Simulation summary

Crystal  Space group  System  Functional  Result
Y4SeS2  R-3m  (0001) surface  r2SCAN  work function 3.5 eV
Cu8Cd3Sn4MoTe8Se8  Cm  -  r2SCAN+rVV10  density 5.96 g/cm³; energy above competing phases 111 meV/atom; cohesive energy 3.33 eV/atom; states at Fermi level 0.14 per eV per atom